DFT results

Calculations on orthorhombic OSiYb3 [#62] with r²SCAN yield an oxygen 2p occupation number per atom of 4.9 and a normalized first moment of the occupied O 2p projected density of states about E_F of -5.99 eV.

Calculations on rhombohedral La3O8PuRb3 [#166] with HSE yield a theoretical minimum direct band gap of 3.35 eV.